Simulation summary

Q: What does ωB97M-V//ωB97X-D3(BJ) give for the gas-phase reaction HfCl4 + cyclo[NHSiH2NHSiH2] → Hf(NHSiH2NHSiH2Cl)Cl3 (second reactant: a molecular model of a silazane ring of two Si; surface modeled: silicon nitride) (remark: not checked against measurements; the new group bends back onto the metal, which a surface may not allow; a structure keeps a stray imaginary mode)?
A: The ΔH<sub>rxn</sub> at 298 K is -106.7 kJ/mol, the ΔG<sub>rxn</sub> (100 °C, 1 bar) is -47.2 kJ/mol, the ΔG<sub>rxn</sub> (200 °C, 1 bar) is -30.4 kJ/mol, the ΔG<sub>rxn</sub> (300 °C, 1 bar) is -13.7 kJ/mol and the ΔG<sub>rxn</sub> (400 °C, 1 bar) is 3.0 kJ/mol.

Task: estimate the PBE0-D3(BJ)/SMD//B3LYP-D4 with 12 explicit outer waters result for the complexation of [MoO<sub>2</sub>Cl(OH)(H<sub>2</sub>O)<sub>2</sub>] by Cl⁻ in water that consumes H⁺ and yields [MoO<sub>2</sub>Cl<sub>2</sub>(H<sub>2</sub>O)<sub>2</sub>] plus H<sub>2</sub>O (remark: not checked against measurements, and ωB97M-V/SMD's mean absolute error on binding constants is 1.8 log units).
Answer: log K<sub>eq</sub> at 25 °C -7.7

Task: estimate the DD-r²SCAN result for the Fe<sub>i</sub> defect in α-quartz SiO<sub>2</sub> [P3<sub>2</sub>21] (spin state with total moment 3 μB for defect charge -1 and 2 μB for defect charge -2, metastable form of the defect at charge -1).
Answer: offset ΔQ of the potential energy curve minima for charge states -1 and -2 5.54 amu^½ Å and max. atomic displacement, -1/-2 0.53 Å

Q: What does r²SCAN with half a core hole give for a random O atom in low-density amorphous InGaZnO<sub>4</sub> (4.75 g/cm³) (undefected) (remark: such values missed their lab check; a learned potential made the glass)?
A: The average O K-edge NEXAFS onset energy (4 sites each bonded to 1 In and 2 Ga, 0.25 Mb cross-section criterion, 1 eV broadening, aligned using the experimental ZnO peak) is 532.40 eV, the site-averaged O K-edge XANES onset energy (8 sites with 1 In, 1 Ga, and 1 Zn nearest neighbors, 0.25 Mb cross-section criterion, 1 eV broadening, energy scale aligned with the measured ZnO peak) is 531.65 eV, the average O K-edge NEXAFS onset energy (3 sites each bonded to 1 In and 2 Zn, 0.25 Mb cross-section criterion, 1 eV broadening, aligned using the experimental ZnO peak) is 531.56 eV, the 32-site mean of the normalised first moment M<sub>1</sub>/M<sub>0</sub> of the O K-edge XAS (528–548 eV integration window, 1 eV broadening, calibrated against the measured ZnO peak) is 538.82 eV, the center of gravity of the O K-edge absorption spectrum between 528 and 548 eV (broadened by 1 eV, calibrated against the measured peak of ZnO, lowest of 32 sites) is 538.20 eV and the max E<sub>centroid</sub> across 32 sites for O K-edge XAS (528–548 eV, 1 eV broadening, calibrated on the measured ZnO peak) is 539.24 eV.

Q: What does HSE06 give for the V<sub>O</sub> defect in monoclinic ZrO<sub>2</sub> (charge +1, spin 1/2, on the O site with 3 Zr at a mean 2.09 Å, about C1 symmetry, nucleus: O with 4 Zr at 2.10 to 2.28 Å, 4.98 Å from the atom with the most spin) (remark: the sign means little, as η is near 1)?
A: The electric quadrupole interaction constant eQV_zz/h of O-17 is -0.68 MHz and the nuclear quadrupole coupling asymmetry η is 0.93.

Task: estimate the HSE06 result for Rh on Hf's site in monoclinic HfO2 [P21/c] (net spin 2 μB at charge +1 and 1 μB at charge 0) (remark: the spin is unsure; such values missed their lab check).
Answer: E(q = +1, R<sub>eq</sub> of q = 0) − E(q = +1, R<sub>eq</sub> of q = +1) 0.73 eV, Huang–Rhys factor in charge state +1, starting from the geometry of charge state 0 19, effective vibrational quantum ħΩ at charge +1 along the generalized coordinate Q between charge states +1 and 0 29 meV, E(q = 0, R<sub>eq</sub> of q = +1) − E(q = 0, R<sub>eq</sub> of q = 0) 0.84 eV, Huang–Rhys factor in charge state 0, starting from the geometry of charge state +1 22 and effective vibrational quantum ħΩ at charge 0 along the generalized coordinate Q between charge states +1 and 0 30 meV

Q: What does r²SCAN+rVV10 give for the reaction Al(acnac)* + 2 F* → Al vacancy + AlF2(acnac)(g) (acnac = 4-iminopent-2-en-2-olate) at a top Al atom (originally bonded to 3 O and 3 F) on fluorinated α-Al<sub>2</sub>O<sub>3</sub>(0001) with 15.3 F/nm² (in-plane supercell area: 1.37 nm2) (remark: not checked against measurements)?
A: The etch product desorption energy is 2.16 eV.

Task: estimate the PBE0-D3(BJ) result for gaseous GaMe2Cl.
Answer: electric dipole moment 2.95 D, energy of the highest-lying occupied molecular orbital -7.84 eV, calculated H-L gap 6.94 eV, ZPE 191.0 kJ/mol, standard molar entropy at 298 K 356 J/(mol K) and harmonic frequency of the strongest IR band 786 1/cm

Task: estimate the B2GP-PLYP-D3(BJ)//ωB97X-D3(BJ) result for the gas-phase dissociative electron attachment e⁻ + SiPhF3 → SiPhF2 + F⁻ (remark: not checked against measurements).
Answer: 0 K thermochemical limit for the reaction 3.59 eV

Task: estimate the rev-vdW-DF2 result for the surface reaction Al(CH<sub>3</sub>CH(CH<sub>2</sub>)CH<sub>3</sub>)2(ads) + CuCl(ads) → Al(CH<sub>3</sub>CH(CH<sub>2</sub>)CH<sub>3</sub>)2Cl(ads) + Cu(ads) on θ-CuAl<sub>2</sub>(001) with Al termination (remark: this method puts whole depositions too far uphill; the surface itself rearranges).
Answer: reaction energy with each species adsorbed separately -0.27 eV

Task: estimate the rev-vdW-DF2//r²SCAN+rVV10 result for the removal of one surface atom as SO2(g) on one-layer-thick MoS<sub>2</sub> with 8.6 × 10¹⁴ S atoms/cm² each replaced by 2 O (in-plane supercell area: 1.40 nm2) (remark: not checked against measurements; a rebuilt layer, which a real surface needn't reach; an upper bound).
Answer: energy required for removal at the least strongly held site found, any ligands being taken from the surface 0.16 eV

Task: estimate the rev-vdW-DF2 result for the fragmentation of surface-bound Ru(cyclo[C(CHCH<sub>3</sub>)CHCHCHCH]) into Ru and cyclo[C(CHCH<sub>3</sub>)CHCHCHCH] adsorbates on aluminum-terminated RuAl(100) (remark: DFT didn't follow the whole path; the saddle is mainly another motion than the bond's breaking).
Answer: stretched Ru-C bond length in the TS geometry (bond breaking) 2.34 Å, magnitude of the imaginary frequency at the transition state in the rigid-slab approximation 63 1/cm, net Bader charge of the adsorbate at the transition state -3.07 e and ZPE difference between transition state and initial state -0.07 eV

Q: What does transition-state theory on optB88-vdW//r²SCAN+rVV10 give for the reaction C5H9O2* + H2O → tBuCOOH + OH* at a full inhibitor layer of pivalic acid (bound by tBuCOOH → C5H9O2* + ½ H2; 3.4 per nm²) on bare Cu(111) (1.48 nm² cell, gas at 10 Pa) (remark: r2SCAN+rVV10 missed its lab check on layers' densities and losses; a higher saddle may lie on the way)?
A: The Arrhenius activation energy for reaction from the adsorbed state (250 °C) is 0.63 eV, the log10 k<sub>fwd</sub> (k<sub>fwd</sub> in s⁻¹, adsorbed reactant) at 250 °C is 7.6 and the log10 of the reaction probability per surface collision at 250 °C is -5.6.

Task: estimate the PBEsol result for H solute at the (20-21)[1-210] symmetrical tilt grain boundary in hcp Ru (one solute per 0.72 nm² of boundary area) (remark: only its sign in r2SCAN was checked against measurements).
Answer: free-surface minus interface segregation energy per solute atom (Rice-Wang, negative = embrittling), with the most stable site on either fracture surface -0.68 eV

Q: What does PBEsol give for W cluster with 3 atoms on Mo(110) (lowest-energy structure found, unreacted with the surface) (remark: the same calculation in r2SCAN+rVV10 missed its lab check)?
A: The cluster binding energy per atom vs. separated adatoms on the surface (positive = bound) is 0.41 eV, the reaction energy for cluster(N) → cluster(N−1) + isolated adatom, all adsorbed is 0.66 eV, the E/atom above the bulk metal is 1.39 eV and the binding energy per atom relative to free atoms (positive = bound) is 7.75 eV.

Task: estimate the HSE06 on r²SCAN geometries result for an O atom (bonded to 4 Zn; 2.78 Å from the defect) at interstitial H (charge +1; as a hydroxyl; nearest metals Zn at 2.4 Å, Zn at 2.4 Å, Zn at 2.4 Å, Zn at 2.5 Å and Zn at 2.5 Å) in amorphous ternary oxide containing indium and zinc in a mole ratio of 1 to 5 (remark: such values missed their lab check; a learned potential made the glass).
Answer: ¹⁷O quadrupole coupling C_Q (eQV_zz/h) -3.46 MHz

Task: estimate the ωB97M-V//ωB97X-D3(BJ) result for the F-loss channel forming SiF<sub>2</sub>(OH)⁻ in DEA to gaseous SiF<sub>3</sub>(OH) (remark: not checked against measurements).
Answer: 0 K thermochemical limit for the reaction 4.87 eV

Q: What does CCSD(T) with measured sublimation enthalpies give for the reaction Rh(EtCp)(chd)(g) + 9/4 CH3CH2OH(g) → Rh(s) + 9/4 CH2CO(g) + 13/2 C2H4(g) (chd: 1,3-cyclohexadiene)?
A: The ΔH<sub>r</sub> at 298 K is 6.08 eV.

Q: What does PBE0-D3(BJ)//ωB97X-D3(BJ) give for dissociative electron capture by Si(NiPr<sub>2</sub>) in the gas phase to form Si⁻ and NiPr<sub>2</sub> (remark: not checked against measurements)?
A: The 0 K thermochemical limit for the reaction is 2.38 eV.

Q: What does r²SCAN with semicore states give for an O atom (bonded to 1 Ga and 3 Zn at 1.84 to 2.45 Å) in amorphous ternary oxide containing gallium and zinc in a mole ratio of 1 to 2 (defect-free, melt-quenched sample 2) (remark: such values missed their lab check; a learned potential made the glass)?
A: The ¹⁷O quadrupole coupling C_Q (eQV_zz/h) is -3.94 MHz.

Task: estimate the ωB97M-V//ωB97X-D3(BJ) result for the gas-phase dissociation TaMeCl3⁺ → TaCl3 + CH3⁺ (remark: not checked against measurements; a ground state's spin is unsure; spin-contaminated).
Answer: energy change on dissociation at 0 K 5.64 eV

Q: What does RPBE ΔSCF on r²SCAN+rVV10 geometries give for a surface Pt atom (bonded to 9 Pt, and to Hf of the adsorbate; level with the adsorbate-free surface's top heavy atom; one of 3 alike) beside the adsorbed product of the step HfCl4 → HfCl3* + Cl* on clean Pt(111) surface (surface coverage 0.94 nm⁻²) (remark: its lab check passed, but had no case like this; the program warned about the relaxation's electronic state; the product may have lower forms)?
A: The Pt 4f7/2 BE (vs. E<sub>F</sub>, one-point calibration to experiment) is 71.02 eV and the Pt 4f7/2 binding energy shift relative to the substrate peak is -0.04 eV.

Q: What does optB88-vdW//rev-vdW-DF2 give for Al(CH<sub>3</sub>)<sub>3</sub>* dissociation to Al(CH<sub>3</sub>)<sub>2</sub>* and CH<sub>3</sub>* on Al–Ni-terminated NiAl(110) with an adlayer of 12.8 Al atoms nm⁻² (periodic surface cell of 0.94 square nanometres) (remark: the same calculation in rev-vdW-DF2 missed its lab check on clean surfaces' barriers; no saddle, as the path falls straight to the products; a reactant or product has no intact minimum)?
A: The E<sub>a</sub>,app along the proposed path (gas-phase reactant as reference) is -1.09 eV.

Task: estimate the DD-RSH-CAM result for the O<sub>N</sub> defect in Si<sub>2</sub>CN<sub>4</sub> [Aea2] (at the 8b Wyckoff position with 1 C nearest neighbours, average distance 1.21 Å) (remark: this method missed its lab check).
Answer: (+/0) charge transition level above the VBM 3.88 eV, (+/0) charge transition level below the CBM 3.59 eV, (0/−) charge transition level above the VBM 4.62 eV and (0/−) charge transition level below the CBM 2.84 eV